Calculated properties

otherwise H-passivated Ge(001)-2×1 surface, reaction SiH2Cl* + H* → SiH2* + HCl(g) (elimination from an adsorbed fragment; the group's Cl leaves with the other site's H) at neighbouring atoms of two dimers in one row (Ge-SiH2Cl and Ge-H), slab model with a 2.56 nm² lateral cell by rev-vdW-DF2//r²SCAN+rVV10 (remark: not checked against measurements; the path's product lies well above the lowest) -> Ea,rev (from adsorbed products) 0.03 eV, max(Ej − Ei) over all states i and later states j of the reaction path, including the desorbed state 2.57 eV
CH3-terminated Si(111) (one CH3 per top-layer Si), etch step (*Si)3Si(CH3) + H2O(g) + H2O(g) → (*Si)2Si(CH3)(OH) + *SiH + H2O(g) (H2O breaking the Si-Si back bond, with a second H2O as the proton's relay), simulation box with 1.15 nm² in-plane area by RPBE//r²SCAN+rVV10 (remark: r2SCAN+rVV10 missed its lab check on barriers; a higher saddle may lie on the way; the saddle covers only a later part of the step; the saddle covers only part of the step) -> Ea,rev (from adsorbed products) 3.12 eV
near-interface N dangling bond back-bonded to two Si for Si3N4 on Si(001), 4.3 Å into the amorphous Si3N4 from interface 2, total charge 0, reaction: N• + H2 → N-H + H by r²SCAN+rVV10 (remark: one path at one site in one model; not checked against measurements) -> Ea,rev 0.52 eV
In dangling-bond defect (two In–P back bonds, one In–O) in the interfacial region of Al2O3 on In-terminated InP(001), 0.4 Å into the InP from interface 2, the lower cation-terminated (001) face of InP against Al2O3, total charge 0, reaction: In• + H2O → In-OH + H by r2SCAN (remark: one path at one site in one model; the released atom ends up bonded, not free; the products have a lower arrangement; not checked against measurements) -> Ea,rev 0.36 eV
Si0.5Ge0.5(100)-2×1 with one H saturating the dangling bond of each dimer atom, etch step (*Si)Ge(OH)3 + H2O(g) → *SiH + Ge(OH)4(g) (H2O breaking the last Ge-Si back bond; once the site has reacted with 2 H2O), Ge site with initial Ge-O bond lengths of 1.78, 1.79 and 1.80 Å and Ge-Si of 2.39 Å, cleavage of the 2.39 Å bond, 1.22 nm² surface cell by rev-vdW-DF2//r²SCAN+rVV10 (remark: r2SCAN+rVV10 missed its lab check on barriers; a higher saddle may lie on the way; may include the relief of strain in an etched pit; one random arrangement of the alloy; the saddle covers only part of the step) -> Ea,rev (from adsorbed products) 1.67 eV
pristine amorphous InGaZnO4 surface, etch step *In + *OH + HCl(g) → *In-Cl + H2O(g) (HCl turning OH into H2O, with its Cl going to In; once the site has reacted with 1 HCl), periodic surface cell, 1.16 nm² in area by r²SCAN+rVV10 (remark: not checked against measurements; one patch of a glass that a learned potential made; other bonds change too; the reference surface relaxed to a lower form) -> reverse activation barrier relative to the adsorbed products 1.15 eV, largest cumulative energy rise from any state to a later one on the reaction and desorption pathway 1.26 eV
amorphous SiO2 with a surface F coverage of 4.1 nm⁻², etch step (*O)SiF3 + ClF3(g) → *OClF2 + SiF4(g) (ClF3 breaking the last Si-O back bond; once the site has reacted with 1 HF), Si site with initial Si-F bond lengths of 1.56, 1.57 and 1.57 Å and Si-O of 1.61 Å, cleavage of the 1.61 Å bond, 1.45 nm² surface cell by HSE06-D3(BJ)//r²SCAN+rVV10 with a CCSD(T) cluster correction (remark: r2SCAN+rVV10 missed its lab check on barriers; a lower path may exist; one patch of a glass that a learned potential made; one site of one small amorphous model; other bonds change too; the surface is metastable, as it has a lower form) -> Ea,rev (from adsorbed products) 0.80 eV
V_O defect in the interface region of Al2O3 on Al0.25Ga0.75N(0001), 1.1 Å into the amorphous Al2O3 from interface 2, the N face, (000-1), of Al0.25Ga0.75N against Al2O3, total charge +1, reaction: H in the O vacancy → the vacancy + H on a nearby anion by HISS (remark: one path at one site in one model; the products have a lower arrangement; not checked against measurements) -> Ea,rev 1.12 eV, energy of reaction (final minus initial state) 1.30 eV